Simulation summary

## gaseous Mo(CO)5(py), name: pentacarbonyl(pyridine)molybdenum
ωB97M-V//ωB97X-D3(BJ) results
C 2p component of the MO hosting the attached electron after geometry relaxation of the anion: 69 %
N 2p component of the MO hosting the attached electron after geometry relaxation of the anion: 26 %
root-mean-square radius of the excess electron's orbital at the optimized anion geometry: 2.2 Å